Calculated properties

DFT (r2SCAN) gives the strontium palladium arsenide SrPd2As2 [I4/mmm, no. 139] a rigidity modulus of 38 GPa and an elastic modulus of 99 GPa.
r²SCAN+rVV10 gives CsBrClF [Cm, no. 8] a rigidity modulus of 4.5 GPa and an elastic modulus of 12.3 GPa.
r²SCAN+rVV10 predicts that BiSb2AsO6 [P21] has a rigidity modulus of 27.1 GPa and an elastic modulus of 64.1 GPa.
r²SCAN+rVV10 gives Na5PS4I2 [Amm2, no. 38] a rigidity modulus of 4.1 GPa and an elastic modulus of 11.6 GPa.
DFT (r2SCAN) gives the bismuth rhodium oxide BiRhO3 [R3c, no. 161] a rigidity modulus of 58 GPa and an elastic modulus of 155 GPa.
DFT (r2SCAN) predicts that Dy2OS2 [Pnma, no. 62] has a rigidity modulus of 40 GPa and an elastic modulus of 104 GPa.
DFT (r2SCAN) gives the yttrium rhodium carbide YRh3C [Pm-3m, no. 221] a rigidity modulus of 82 GPa and an elastic modulus of 218 GPa.
DFT (r2SCAN) gives the barium gold oxide BaAu2O4 [I41/a, no. 88] a rigidity modulus of 34 GPa and an elastic modulus of 92 GPa.
r²SCAN+rVV10 predicts that NaInSe2 [Fdd2] has a rigidity modulus of 13.4 GPa and an elastic modulus of 33.3 GPa.
DFT (r2SCAN) gives Li2PtZnGa2 intermetallic [P-3m1, no. 164] a rigidity modulus of 41 GPa and an elastic modulus of 107 GPa.
r²SCAN+rVV10 predicts that SnGa2SiS6 [P1, no. 1] has a rigidity modulus of 16.8 GPa and an elastic modulus of 41.8 GPa.
DFT (r2SCAN) gives the lithium cadmium antimonide LiCdSb [F-43m, no. 216] a rigidity modulus of 25.6 GPa and an elastic modulus of 63.3 GPa.